{"compound": "Ag2ZnSiTe4", "space_group": "I-42m", "system": "Ga substituting for Si, 1 in 5", "method": "r2SCAN+SOC", "remark": "doubtful", "substitution energy [eV]": -0.9}
{"compound": "Cu2Te2O5Cl2", "space_group": "P-4, tetragonal", "system": "Cl-site S (SCl), 1 of 8 replaced", "method": "DFT-r2SCAN", "remark": "not the ground state", "substitution energy [eV]": 2.5}
{"compound": "Ti2Co", "space_group": "Fd-3m, cubic", "system": "Ti-site Mg (MgTi) (6-fold site), 1 of 16 replaced", "method": "DFT-PBEsol", "substitution energy [eV]": 1.2}
{"compound": "Y2Rh3Ge", "space_group": "R-3m, rhombohedral", "system": "Y-site Ca (CaY), 1 of 8 replaced", "method": "DFT-PBEsol", "substitution energy [eV]": 0.7}
{"compound": "Mg3Cd2Zn3Se8", "space_group": "Pm", "system": "Al substituting for Zn (site 2 of 3), 1 in 6", "method": "PET-OMat-S (machine-learned potential)", "substitution energy [eV]": 0.3}
{"compound": "P", "system": "substitutional As dopant (AsP) in a sheet, 1 of 48 replaced", "method": "DFT-PBEsol", "substitution energy [eV]": 0.2}
{"compound": "Zr3GeN", "space_group": "Cmcm, orthorhombic", "system": "Zr-site Hf (HfZr) (14-fold site), 1 of 18 replaced", "method": "mBEEF", "remark": "doubtful: it includes the strain energy of another functional's geometry", "substitution energy [eV]": 0.1}
{"compound": "AgCuAl2S4", "space_group": "I-42m", "system": "Ge substituting for Al, 1 in 8", "method": "DFT (LDA)", "remark": "doubtful: it includes the strain energy of another functional's geometry", "substitution energy [eV]": 2.7}
{"compound": "Ir7Co", "space_group": "Fm-3m, cubic", "system": "Co-site Mn (MnCo), 1 of 4 replaced", "method": "DFT-r2SCAN", "substitution energy [eV]": -0.8}
{"compound": "GaAl3P2Sb2", "space_group": "Cm, monoclinic", "system": "P-site Se (SeP) (next to 2 Al and 2 Ga), 1 of 12 replaced", "method": "DFT-r2SCAN", "remark": "doubtful", "substitution energy [eV]": 0.4}
{"compound": "rocksalt CdSe", "system": "Cd-site Ag (AgCd), 1 of 16 replaced", "method": "DFT (LDA)", "remark": "doubtful: it includes the strain energy of another functional's geometry", "substitution energy [eV]": 1.2}
{"compound": "MoRu3Si2", "space_group": "P4/mmm, tetragonal", "system": "Ru-site Pt (PtRu) (13-fold site), 1 of 12 replaced", "method": "DFT-HSE06", "substitution energy [eV]": -0.2}